* LaCu3O6 (space group #15): DFT (r2SCAN) net magnetic moment 0.00 μB per atom
* NiPtGeO5 (space group #147): r²SCAN+U density 8.41 g/cm³, energy above competing phases 76 meV/atom
* zirconium(IV) carbonate (space group #205): r²SCAN+rVV10 density 2.85 g/cm³, energy above competing phases 23 meV/atom, cohesive energy 6.44 eV/atom
* Li2AgSiO4 (space group #15): hybrid DFT (HSE06) formation energy -1.93 eV per atom
* SrMn3HfN5 (space group #63): hybrid DFT (HSE06) theoretical least direct gap 0.45 eV, density 6.45 g/cm³
* BNO4 (space group #57): r²SCAN+rVV10 bulk modulus 29 GPa
* LaMgNiN3 (space group #8): DFT (r2SCAN) theoretical band gap 0.00 eV
* cuprous telluride (space group #214), spin-restricted: r²SCAN+rVV10 formation energy 0.08 eV per atom [measured: Cu2Te (phase not stated): formation enthalpy -10 kcal/mol (298 K)]
* Sr3Co2O5Br2 (space group Imm2): r²SCAN+U+rVV10 volume 16.3 Å³ per atom
* VCu (space group #65): DFT (r2SCAN) formation energy 0.01 eV per atom
* BiCoGaO6 (space group #163): r²SCAN+U+rVV10 net magnetic moment 0.00 μB per atom
* Hf5C2 (space group #8): DFT (r2SCAN) volume 17.1 Å³ per atom
* NaMnSe2 (space group #227): DFT (r2SCAN) volume 21.2 Å³ per atom
* Cu3SnO5 (space group #19): r²SCAN+U net magnetic moment 0.00 μB per atom
* Fe4Co3Ni (space group #229): DFT (r2SCAN) density 8.34 g/cm³, energy above competing phases 43 meV/atom, cohesive energy 4.84 eV/atom, states at Fermi level 0.77 per eV per atom
* ordered MnRh2Sn0.5Ge0.5 (100) (space group #123): DFT (r2SCAN) surface energy 1.54 J/m²
* LiTa12O12 (space group #229): DFT (r2SCAN) net magnetic moment 0.00 μB per atom
* TiSnO2 (space group #10): r²SCAN+U+rVV10 volume 14.9 Å³ per atom
* Ni3Fe6TeO15 (space group #155): r²SCAN+U volume 10.3 Å³ per atom
* Ba2P (space group #139): r²SCAN+rVV10 volume 37.7 Å³ per atom
* Co5SiP2 (space group #1): r²SCAN+rVV10 formation energy -0.42 eV per atom
* TaCO4 (space group P21/c): DFT (r2SCAN) theoretical least direct gap 3.24 eV
* NbSn2Bi (space group #5): a learned potential, harmonic, on a structure that the potential relaxed and DFT didn't lowest optical phonon at Γ (negative if imaginary) by a learned potential 7 cm⁻¹, highest phonon at Γ without the LO shift by a learned potential 260 cm⁻¹, lowest phonon among the waves that double the cell (negative if imaginary) by a learned potential 3 cm⁻¹, most imaginary phonon (negative, or 0 if there is none) by a learned potential 0 cm⁻¹, top of the phonon spectrum by a learned potential 260 cm⁻¹, mean phonon frequency by a learned potential 118 cm⁻¹
* V2W2O9 (space group R-3c): hybrid DFT (HSE06) theoretical band gap 0.71 eV
* YFe2OsB2 (space group R-3m): DFT (r2SCAN) shear modulus 107 GPa, Young's modulus 271 GPa
* Y3Sc(OH)12 (space group #6): r²SCAN+rVV10 net magnetic moment 0.00 μB per atom
* SrV3Si2 (space group #63): DFT (r2SCAN) formation energy -0.21 eV per atom
* Ca3Pd2Zn9 (space group #71): DFT (r2SCAN) volume 18.0 Å³ per atom
* KInSe2 (space group #166): DFT (r2SCAN) shear modulus 22 GPa, Young's modulus 56 GPa
* ordered MgTe0.8S0.2 (space group #11): r²SCAN+rVV10 net magnetic moment 0.00 μB per atom
* TiTcO4 (space group #1): r²SCAN+U volume 9.8 Å³ per atom
* PtAlCrSe4 (space group P2/m): r²SCAN+rVV10 density 6.42 g/cm³, energy above competing phases 56 meV/atom, cohesive energy 4.22 eV/atom, states at Fermi level 0.17 per eV per atom